Computed values

We ran r2SCAN+rVV10 on Gd2 Rb2 S1 Te3 [P3m1] and found that its field gradient Vzz (S) is -1.30 ×10²¹ V/m², its field gradient's asymmetry (S) is 0.02, its quadrupole coupling size (S) is 2.19 MHz and its highest NQR line (S) is 1.09 MHz.